HSE06 on r2SCAN geometries run on a-InGaZnO (In:Ga:Zn = 10:1:1), In atom (bonded to 6 O at 2.08 to 2.35 Å), quenched structure 4, no defects (remark: such values missed their lab check, which had only other elements; a learned potential made the glass) finished: C_Q(¹¹⁵In) = -239 MHz
LAK on r2SCAN geometries run on a-InGaZnO (In:Ga:Zn = 3:1:2), In atom (bonded to 5 O; 3.85 Å from the defect) at an O vacancy (charge +2; the missing O was bonded to 3 In and 1 Zn; nearest metals In at 2.4 Å, In at 2.5 Å, In at 2.6 Å, Zn at 2.8 Å and In at 3.5 Å) (remark: such values missed their lab check, which had only other elements; a learned potential made the glass) finished: C_Q(¹¹⁵In) = 347 MHz
LAK on r2SCAN geometries run on a-InGaZnO (In:Ga:Zn = 5:1:3), In atom (bonded to 5 O at 2.08 to 2.31 Å), quenched structure 3, no defects (remark: such values missed their lab check, which had only other elements; a learned potential made the glass) finished: C_Q(¹¹⁵In) = 177 MHz
LAK on r2SCAN geometries run on amorphous In-Ga mixed oxide with a molar In-to-Ga ratio of 1:2, In atom (bonded to 5 O; 3.44 Å from the defect) at an O vacancy (charge +2; the missing O was bonded to 1 In and 2 Ga; nearest metals In at 1.9 Å, Ga at 2.0 Å, Ga at 2.1 Å, In at 3.3 Å and In at 3.4 Å) (remark: such values missed their lab check, which had only other elements; a learned potential made the glass; includes a lasting rearrangement of the glass) finished: C_Q(¹¹⁵In) = -209 MHz
LAK on r2SCAN geometries run on amorphous In-Ga mixed oxide with a molar In-to-Ga ratio of 1:5, In atom (bonded to 5 O; 3.51 Å from the defect) at an O vacancy holding one H (charge -1; as H on metal; the missing O was bonded to 1 In and 3 Ga; nearest metals Ga at 1.5 Å, Ga at 2.1 Å, Ga at 2.1 Å, In at 2.3 Å and In at 3.5 Å) (remark: such values missed their lab check, which had only other elements; a learned potential made the glass; metals trap two of the electrons, and in HSE06 such forms are almost never as stable as charge +1) finished: C_Q(¹¹⁵In) = -148 MHz
LAK on r2SCAN geometries run on amorphous In-Ga-Zn oxide (In:Ga:Zn = 2:1:2), In atom (bonded to 5 O; 3.89 Å from the defect) at an O vacancy (charge +2; the missing O was bonded to 1 Ga and 3 Zn; nearest metals Ga at 1.8 Å, Zn at 2.0 Å, Zn at 2.2 Å, Zn at 2.7 Å and In at 3.6 Å) (remark: such values missed their lab check, which had only other elements; a learned potential made the glass; the sign means little, as η is near 1) finished: C_Q(¹¹⁵In) = -245 MHz
LAK on r2SCAN geometries run on amorphous In2O3, In atom (bonded to 6 O; 3.71 Å from the defect) at interstitial H (charge -1; as H on metal; nearest metals In at 1.8 Å, In at 2.0 Å, In at 2.2 Å, In at 3.0 Å and In at 3.4 Å) (remark: such values missed their lab check, which had only other elements; a learned potential made the glass; usually not the lowest form at this charge; includes a lasting rearrangement of the glass) finished: C_Q(¹¹⁵In) = 119 MHz
DFT-r2SCAN run on amorphous In-Ga-Zn oxide (In:Ga:Zn = 1:1:4), In atom (bonded to 5 O; 3.80 Å from the defect) at an O vacancy (charge +2; the missing O was bonded to 2 In and 2 Zn; nearest metals Zn at 2.4 Å, In at 2.4 Å, In at 2.4 Å, Zn at 2.9 Å and Zn at 3.4 Å) (remark: such values missed their lab check, which had only other elements; a learned potential made the glass) finished: C_Q(¹¹⁵In) = -252 MHz, ηQ = 0.78